{"compound": "Fe1 Ga1 Mg1 O4", "space_group": "Ccc2", "method": "DFT (r2SCAN)", "largest spin moment on one atom [μB]": 4.080}